Simulation summary

With PW6B95-D3(BJ)//ωB97X-D3(BJ), we obtain for the gas-phase protolysis Ta(CH3O)(CH3)3Cl + CH3OH → Ta(CH3O)2(CH3)3 + HCl (remark: the same calculation in ωB97M-V missed its lab check on activation energies) an activation enthalpy ΔH‡ at 298 K for the singlet pathway from isolated reactants of 16.6 kJ mol⁻¹. Calculations on a surface Ag atom (bonded to 9 Ag, and to N of the adsorbate; level with the adsorbate-free surface's top heavy atom; one of 2 alike) beside the adsorbed product of the step N2H4 → NHNH2* + H* (N2H4 dissociates at a bond to H) on clean Ag(111) (at a coverage of 0.87/nm²) with PBEsol ΔSCF on r2SCAN+rVV10 geometries (remark: the product may have lower forms) yield an Ag 3d5/2 binding energy (referenced to the Fermi level, calibrated to one measured line) of 368.07 eV and an EB(Ag 3d5/2) − EB(substrate Ag 3d5/2) of -0.24 eV. Calculations on interstitial Al at the core of the basal 30° Shockley partial dislocation with C core atoms in carborundum (P63mc) (4H polytype, Burgers vector 1/3⟨1-100⟩, line along ⟨11-20⟩, glide plane (0001), core structure: glide set, with its core atoms paired along the line, one defect per 12.3 Å of line) with DFT-r2SCAN yield a d_min(Al–X) in bulk, X = any neighboring atom, charge state +3 of 1.89 angstrom and a Löwdin atomic charge on Al in the bulk (q = +3) of 0.89 e. Calculations on a ferroelectric o-phase (Pca21) ZrO2 (001) layer between two grounded W (110) contacts (8 cation planes thick, bcc W strained to fit the film, abrupt single-domain model, polarization counted from cubic fluorite, with 1 O added for each outermost cation at its top interface, polarized away from the top interface) with PBEsol on r2SCAN+rVV10 geometries (remark: the same calculation in HSE06 missed its lab check) yield a conduction-band offset from the electrode Fermi level (P away from the interface) of 1.60 eV, an electron Schottky barrier height with polarization pointing toward the interface of 1.66 eV, a φBp at the interface where P points from the electrode into the film of 2.24 eV and an EF − EV at the interface that the polarisation points towards of 2.19 eV. Calculations on the third reaction intermediate for OH⁻-induced rupture of the Si-O bond in a SiF3-OSiH3 cluster representing SiO2, in aqueous solution (6 further explicit waters, etchant at 1 mol/L, associative path; at this point: adduct) with ωB97M-V/SMD//B3LYP-D4 yield a Wiberg index of the scissile Si–O bond to the leaving group of 0.48, a charge of the central Si in Knizia's intrinsic atomic orbital scheme of 1.91 e and a net atomic charge of the leaving O from IAO population analysis of -0.98 e. With HSE06 on r2SCAN geometries, we obtain for AlSb:C (F-43m, [C] = 1.1×10²¹ cm⁻³, 6.25% of the Al sublattice) (periodic doping, neutral charge state, lattice vectors held at pristine r2SCAN+rVV10 values, SOC off) (remark: not checked against measurements) a calculated center of gravity of the majority-spin in-gap impurity band relative to the valence-band maximum of 0.83 eV, a calculated bottom of the majority-spin impurity band in the band gap, measured from the valence band maximum of 0.38 eV, a calculated E_top − E_VBM of the majority-spin in-gap impurity band of 0.93 eV, a filling fraction of the dopant-induced majority-spin band in the gap of 75 %, a C character of the majority-spin in-gap impurity band of 16 % and a contribution of the atoms neighboring C to the majority-spin in-gap impurity band of 49 %. Calculations on an O atom (bonded to 4 In; to 3 In without the defect; 3.60 Å from the defect) at interstitial H (charge +1; as a hydroxyl; nearest metals In at 2.6 Å, In at 2.6 Å, In at 2.7 Å, In at 2.7 Å and In at 2.8 Å) in amorphous In-Ga-Zn oxide (In:Ga:Zn = 5:1:3) with HSE06 on r2SCAN geometries (remark: such values missed their lab check; a learned potential made the glass) yield a C_Q(¹⁷O) of 2.92 MHz. With rev-vdW-DF2, we obtain for SiH2I2(a) → SiH2I(a) + I(a) on Si-terminated NiSi2(111) predosed to a coverage of 7.8 Cl atoms/nm² (surface cell area 1.15 nm²) (remark: the barrier may be too high, as the path starts above the reactants' lowest state; the surface itself rearranges; the layer rearranges into a higher form than its reference, and a lower one may exist) an I-Si bond length in the transition state (breaking bond) of 2.78 angstrom, an imaginary frequency of the transition state (magnitude, rigid slab) of 32 1/cm, a net Bader charge of the adsorbate at the transition state of -0.02 e and an E_ZPE(TS) − E_ZPE(IS) of -0.01 eV. With r2SCAN+rVV10, we obtain for a 6-atom Pd cluster on monolayer 1T-HfS2 (lowest form found, unreacted with the surface) (remark: this method missed its lab check; a larger cell may hold a lower, longer shape) a binding energy per atom relative to isolated adatoms (positive = bound) of -0.27 eV, an energy to remove one atom from the cluster as an isolated adatom of -0.50 eV, a per-atom atomization energy of the supported cluster, to free atoms and the bare surface of 3.40 eV and an E_3 + E_3 − EN (adsorbed clusters, N the total number of atoms) of -0.51 eV. With HSE06 on r2SCAN geometries, we obtain for a Zn atom (bonded to 5 O; 3.14 Å from the defect) at an O vacancy holding one H (charge +1; as H on metal; the missing O was bonded to 4 Zn; nearest metals Zn at 1.9 Å, Zn at 2.0 Å, Zn at 2.0 Å, Zn at 2.4 Å and Zn at 3.1 Å) in amorphous Ga-Zn oxide (Ga:Zn = 1:5) (remark: such values missed their lab check; a learned potential made the glass) a zinc-67 quadrupolar coupling C_Q of -18.1 MHz. Calculations on a Ga atom (bonded to 1 O at 1.89 Å and 3 N at 1.95 to 1.96 Å; 2.3 Å from the defect's centre; 0.7 Å into the GaN from the interface at the Ga face (0001) of GaN) at interstitial H (charge +1; 2.2 Å into the GaN from the interface at the Ga face (0001) of GaN) in a stack of GaN(0001)–Al2O3 interface structure with DFT-HSE06 (remark: one small model of the interface; the glass has partly ordered) yield a ground-state IAO charge of Ga of 0.96 e. Calculations on S on As's site next to interstitial H in zinc-blende GaAs (F-43m) (in its lowest form at each charge) with DFT-HSE06 yield a minimum principal component of the elastic dipole tensor for q = 0 (positive = expansive) of 0.2 eV, a median of the three elastic dipole tensor eigenvalues for the defect with charge 0 (positive when the crystal tends to expand) of 0.2 eV and a highest principal component of the elastic dipole tensor, P_max (charge state 0, positive for expansion of the host) of 3.8 eV.